Simulation summary

Calculations on Be4ZrN4 (space group Cmcm) with r²SCAN yield a ρ of 4.09 g/cm3, an energy above the lowest-energy combination of other phases of 59 meV atom⁻¹ and a cohesive energy of the solid of 5.76 eV per atom.
With r2SCANh, we obtain for monoclinic TlCuZn14S16 (space group #8) a calculated bandgap of 1.46 eV.
Calculations on orthorhombic Rb2PtTe2 (space group #71) with HSE yield a calculated bandgap of 1.69 eV.
Calculations on monoclinic ScIn4O5(OH)Cl4 (space group #11) with optB86b-vdW yield a cell volume per atom of 17.6 Å³ per atom.
Calculations on orthorhombic KCuPtS3 (space group #63) with r²SCAN yield a rigidity modulus of 19 GPa and a Young modulus of 50 GPa.
With r²SCAN, we obtain for the H_i defect in orthorhombic WFeAl2Si2 (space group #51) an Eb of one added H atom of -0.59 eV, a relaxation volume of one H interstitial of 4.2 Å^3 and a change in total magnetic moment of the cell on adding one H atom of 0.67 Bohr magnetons.
Calculations on rhombohedral Ba32OTe31 (space group #160) with r2SCAN+rVV10 yield a ΔHf of -2.11 eV per atom.
With r²SCAN, we obtain for rhombohedral Y6RuO12 (space group #148) a ρ of 5.38 g/cm3, an energy above the lowest-energy combination of other phases of 15 meV atom⁻¹ and a cohesive energy of the solid of 6.70 eV per atom.
With r²SCAN, we obtain for trigonal Pm8Al3N6 (space group #164) an incompressibility of 112 GPa.
With r²SCAN, we obtain for cubic Mg3Cu2Al (space group #227) a cell volume per atom of 16.5 Å³ per atom.
With r2SCAN+U, we obtain for trigonal BaCoO2 (space group #152) a rigidity modulus of 32 GPa and a Young modulus of 85 GPa.
With r²SCAN, we obtain for the (021) surface of Ag2AlTe3 (space group Cc) (remark: perhaps lowered by a distortion) a surface energy γ of 0.28 J/m².
With r²SCAN, we obtain for hexagonal LuNi2Al3 (space group #191) a ΔHf of -0.64 eV per atom.
With r²SCAN, we obtain for the tetragonal BaPb9W10O40(100) surface (space group #82) a surface energy γ of 0.52 J/m².
Calculations on the monoclinic ZnTiN2(10-1) surface (space group #4) with r2SCAN+rVV10 yield a surface energy γ of 1.89 J/m².
Calculations on monoclinic Lu2BiScS6 (space group #12) with r2SCAN+rVV10 yield a magnetization M of 0.00 Bohr magnetons per atom.
Calculations on cubic PtTlPb (space group #216) with RPA on RPBE's orbitals, for r2SCAN+rVV10's lowest face yield a RPA surface energy of 0.74 J/m².
With r²SCAN, we obtain for rhombohedral Mo3S3I (space group #148) a ΔHf of -0.73 eV per atom.
With r2SCAN+rVV10, we obtain for triclinic Nb2TeSe3I4 (space group #2) a rigidity modulus of 12 GPa and a Young modulus of 32 GPa.
Calculations on the (100) surface of LiBiO2(OH)2 (space group C2/m) with r2SCAN+D4 yield an IP of 6.76 eV.
Calculations on triclinic CsSeS3 (space group #1) with r2SCAN+rVV10 yield a calculated bandgap of 1.37 eV.
Calculations on monoclinic Mg4PoSe3 (space group #12) with r²SCAN yield a magnetization M of 0.00 Bohr magnetons per atom.
With r2SCAN+rVV10, we obtain for trigonal Ti9S28 (space group #150) a magnetization M of 0.00 Bohr magnetons per atom.
Calculations on the Cu_i defect in monoclinic Ca2TiGeO6 (space group #14) with r2SCAN, against HSE06's band edges yield an ionisation energy of the defect's deepest level with respect to the closer band edge of 2.15 eV.
Calculations on hexagonal BaPdO3 (space group #194) with r²SCAN yield a ρ of 6.89 g/cm3, an energy above the lowest-energy combination of other phases of 84 meV atom⁻¹ and a cohesive energy of the solid of 4.51 eV per atom.
Calculations on trigonal Rb4Hf2B7N7F12 (space group #143) with r²SCAN yield a ρ of 3.72 g/cm3 and a cohesive energy of the solid of 5.87 eV per atom.
With r2SCAN+rVV10, we obtain for Ba2YO3 (space group P4/nmm) a calculated bandgap of 0.00 eV.
Calculations on trigonal KSc9Mg9B30 (space group #157) with r2SCAN+rVV10, for its lowest face yield an E_surf of 0.32 J/m² and a work function Φ of 1.39 eV.
Calculations on orthorhombic ScInF4 (space group #63) with r²SCAN yield an ε∞ (r2SCAN) of 2.99.
With r²SCAN, we obtain for monoclinic FeNiSi2 (space group #4) (remark: the magnetic order is undecided) a maximum local moment m_max of 0.50 Bohr magnetons, a magnetization of 0.00 T, an absolute spin polarisation at the Fermi level of 0.00 % and an energy by which FM order is favored over the best competing order of -2 meV per magnetic atom.
With an optimally tuned hybrid with spin-orbit coupling, we obtain for Cu2MgSiSe3S (space group Cm) a calculated bandgap of 2.51 eV.
Calculations on DyTm2Ru2GaGe2 (space group Cmcm) with r²SCAN yield a rigidity modulus of 55 GPa and a Young modulus of 141 GPa.